PET-OMAD-S (machine-learned potential) run on SnCs₂I₆ (Fm3̄m), Ti(Sn), sublattice concentration 1/4 finished: substitution energy = -1.9 eV
PET-OMat-S (machine-learned potential) run on CdI₂, Ga(Cd) in a sheet, sublattice concentration 1/12 finished: substitution energy = 1.0 eV